{"formula": "Ag7Al", "sg": "I4/mmm", "case": "(100) surface, 4.0 Å film", "xc": "r²SCAN", "surface energy per unit area [J/m²]": 1.05}
{"formula": "PuPt2", "sg": "Fd-3m, no. 227", "case": "gold-for-platinum substitution (Au_Pt), 1 in 16", "xc": "GGA-PBEsol", "mean density of states in a window of roughly ±0.4 eV centred on E_F [states/eV per atom]": 2.199, "spin polarization P close to the Fermi level [%]": 81.50, "net μ_spin per cell [μB]": 41.83, "maximum site-projected spin moment [μB]": 4.987}
{"formula": "Y8NSe3S3", "sg": "R-3m, no. 166", "case": "neutral selenium vacancy (V_Se), 30-atom cell", "xc": "r²SCAN+SOC", "mean density of states in a window of roughly ±0.4 eV centred on E_F [states/eV per atom]": 0.386}
{"formula": "ordered Sn0.5Ge0.5", "sg": "P63/mmc, no. 194", "case": "(10-11) face, 10.9 Å film, hydrogen-capped", "xc": "HSE06", "ionization potential [eV]": 4.74}
{"formula": "Zn6S2TeSe3", "sg": "P1, no. 1", "xc": "Stillinger-Weber (force field)", "modulus of rigidity (Hill average) [GPa]": 33.48, "Young's modulus E in the Hill approximation [GPa]": 87.83, "maximum zone-centre vibrational frequency of the computational cell [cm-1]": 433.6, "mixing energy relative to Zn3SSe2 and Zn3STe2 in the Cc structure [meV atom⁻¹]": 11.04, "VRH Poisson's ratio": 0.311, "isotropic aggregate V_P [km s⁻¹]": 4.956}
{"formula": "Mo2Zn", "sg": "P-3m1, no. 164", "case": "(10-10) face, 7.7 Å film", "xc": "r²SCAN", "mean density of states in a window of roughly ±0.2 eV centred on E_F [states/eV per atom]": 0.847}
{"formula": "Ni4Au2CuAg2", "sg": "C2/m, no. 12", "xc": "MACE-MPA-0 (machine-learned potential)", "E_form [eV per atom]": 0.14}
{"formula": "Ba2MgB2O6", "sg": "R-3m", "case": "Cl substituting for O, 1 in 24", "xc": "HSE06", "calculated largest spacing between adjacent energy levels near the Fermi level [eV]": 3.026, "calculated energy separation between the highest filled and lowest empty states [eV]": 2.610, "net μ_spin per cell [μB]": 1, "maximum site-projected spin moment [μB]": 0.142}
{"formula": "ordered ScZrSe1.5S1.5", "sg": "Pm, no. 6", "xc": "GGA-PBEsol", "K_0 [GPa]": 46}
{"formula": "Ir5ZnAl4", "sg": "P4/mmm, no. 123", "case": "(101) face, 11.7 Å film", "xc": "GGA-PBEsol", "vacuum work function [eV]": 4.16}
{"formula": "B2 MnRh", "experiment": "MnRh (tetragonal CuAu (L1_0) type, P4/mmm): ordered moment = 2.3 μB (for Mn, 77 K, neutron diffraction)", "xc": "GGA-PBEsol", "mean density of states in a window of roughly ±0.4 eV centred on E_F [states/eV per atom]": 0.772, "spin polarization P close to the Fermi level [%]": 71.36, "maximum site-projected spin moment [μB]": 3.428}
{"formula": "TiO", "sg": "P-62m, no. 189", "case": "chromium-for-titanium substitution (Cr_Ti) (3-fold site), 1 in 18", "xc": "MVS", "mean density of states in a window of roughly ±0.4 eV centred on E_F [states/eV per atom]": 0.227, "spin polarization P close to the Fermi level [%]": 37.39, "net μ_spin per cell [μB]": 2.308}
{"formula": "Y2NiAs2", "sg": "P63/mmc, no. 194", "case": "(11-20) face, 6.1 Å film", "xc": "HSE03", "remark": "doubtful: it includes the strain energy of another functional's geometry", "surface energy per unit area [J/m²]": 1.47}
{"formula": "IrGe4", "sg": "P3121, no. 152", "case": "iron-for-iridium substitution (Fe_Ir), 1 in 6", "xc": "AM05", "remark": "doubtful: it includes the strain energy of another functional's geometry", "substitution energy E_sub [eV]": 0.79}
{"formula": "ordered Na0.5Li0.5In0.5Ga0.5S2", "sg": "I-4, no. 82", "xc": "HSEsol", "electron effective mass m* [m_e]": 0.30}
{"formula": "Y4AgIn", "sg": "P4/mmm, no. 123", "xc": "OFR2", "mean density of states in a window of roughly ±0.2 eV centred on E_F [states/eV per atom]": 1.316}
{"formula": "ordered Cd0.2Zn0.8S0.4Se0.6", "sg": "Imm2, no. 44", "xc": "r²SCAN", "electron effective mass m* [m_e]": 0.15}
{"formula": "ordered AlP0.2Sb0.8", "sg": "I-4, no. 82", "case": "neutral antimony vacancy (V_Sb), 40-atom cell, from the pure elements", "xc": "HSE06", "remark": "doubtful: it includes the strain energy of another functional's geometry", "formation enthalpy [eV]": 3.90}
{"formula": "WRu3Si2", "sg": "P4/mmm", "case": "(110) surface, 8.1 Å film", "xc": "PBEsol+DMFT", "calculated band gap E_g [eV]": 0.00}
{"formula": "V4CP2N", "sg": "P-3m1, no. 164", "case": "neutral nitrogen antisite on the phosphorus site (N_P), 32-atom cell", "xc": "mBEEF", "mean density of states in a window of roughly ±0.4 eV centred on E_F [states/eV per atom]": 0.588}
{"formula": "BaCaSi", "sg": "Pnma, no. 62", "case": "(010) face, 7.5 Å film", "xc": "rMS-RPBEl", "ionization potential [eV]": 2.58}
{"formula": "Li2TlAsI6", "sg": "R-3, no. 148", "case": "(11-20) face, 10.8 Å film", "xc": "HSE06", "calculated direct gap E_g,dir [eV]": 2.603}
{"formula": "Ir2NiCu2Al5", "sg": "Amm2", "case": "(010) surface, 6.3 Å film", "xc": "HSE06", "mean density of states in a window of roughly ±0.2 eV centred on E_F [states/eV per atom]": 0.253}
{"formula": "V2Co3Pt", "sg": "Cmmm, no. 65", "xc": "r²SCAN", "a-axis length [Å]": 3.653, "lattice parameter b [Å]": 11.02, "cell length c [Å]": 3.517, "calculated density [g/cm^3]": 11.11, "average nearest-neighbor distance ⟨d_NN⟩ [Å]": 2.531, "average bond length from Co to its 12 closest atoms [Å]": 2.556}
{"formula": "ordered K0.5Na0.5C", "sg": "Pnma, no. 62", "case": "(010) face, 13.6 Å film", "xc": "LDA", "ionization potential [eV]": 4.86}
{"formula": "Mg2Tl", "sg": "P31m, no. 157", "xc": "GGA-PBEsol", "mean density of states in a window of roughly ±0.4 eV centred on E_F [states/eV per atom]": 0.370}
{"formula": "RuNi5", "sg": "Pmmn, no. 59", "case": "(001) face, 10.0 Å film", "xc": "r²SCAN", "average nearest-neighbor distance ⟨d_NN⟩ [Å]": 2.418, "film thickness t from the outermost nuclear positions [Å]": 8.723, "min. internuclear distance [Å]": 2.332}
{"formula": "MoSi2-type Au2Al", "sg": "I4/mmm", "case": "Cu substituting for Al, 1 in 9", "xc": "HSE06", "mean density of states in a window of roughly ±0.4 eV centred on E_F [states/eV per atom]": 0.207}
{"formula": "Fe2Pd9Bi", "sg": "P4/mmm", "case": "Co substituting for Pd (site 4 of 4), 1 in 18", "xc": "r²SCAN", "mean density of states in a window of roughly ±0.4 eV centred on E_F [states/eV per atom]": 0.615, "spin polarization P close to the Fermi level [%]": -42.75, "net μ_spin per cell [μB]": 20.17, "maximum site-projected spin moment [μB]": 3.642}
{"formula": "Sc4Pt3Ag", "sg": "R-3m, no. 166", "xc": "HSE06", "mean density of states in a window of roughly ±0.4 eV centred on E_F [states/eV per atom]": 0.470}
{"formula": "ordered YPt2In0.5Al0.5", "sg": "P-3m1, no. 164", "case": "(10-10) face, 3.8 Å film", "xc": "r²SCAN+SOC", "remark": "doubtful", "mean density of states in a window of roughly ±0.2 eV centred on E_F [states/eV per atom]": 0.601}
{"formula": "Ti4Ta3MoC6", "sg": "P1, no. 1", "xc": "HSE06", "E_form [eV per atom]": -0.84}